Computed values

Compound	Space group	System	Method	Remark	Result
Cu<sub>2</sub>O(100) with 5.6 bridging OH per 100 Å² (model for the native oxide on copper)	-	MoOF4 adsorbed, 1.43 nm² surface unit cell	transition-state theory on r2SCAN+rVV10	not checked against measurements; an electron probably moves on adsorption	Arrhenius activation energy of molecular desorption (250 °C) 1.68 eV; log10 of the prefactor of molecular desorption in s⁻¹ (250 °C) 17.1; log10 of the rate constant of molecular desorption in s⁻¹ (150 °C) -2.9; log10 of the rate constant of molecular desorption in s⁻¹ (250 °C) 0.9; log10 of the rate constant of molecular desorption in s⁻¹ (350 °C) 3.5; log10 of the rate constant of molecular desorption in s⁻¹ (450 °C) 5.4
Co	P63/mmc	interstitial B, ferromagnetic, under 1 bar each of B2H6 and H2, if no compound forms	r2SCAN on rescaled RPBE geometries	the same calculation in RPBE missed its lab check on heats of solution; this functional tends to overestimate metals' moments	log10 of the solubility in B atoms per host atom (100 °C) -6.4
F⁺ fragment ion production via e⁻ + CF<sub>3</sub>CH<sub>2</sub>OH → CF<sub>2</sub>CH<sub>2</sub>OH + F⁺ + 2e⁻ in the gas phase	-	parent molecule: 2,2,2-trifluoroethanol	CCSD(T)//ωB97X-D3(BJ)	-	thermochemical threshold energy at 0 K 22.76 eV
adsorbed CHNH on Cu(111)	-	-	optB88-vdW//rev-vdW-DF2	the same calculation in rev-vdW-DF2 missed its lab check	formation energy (against CH4(g), NH3(g) and H2(g)) 2.30 eV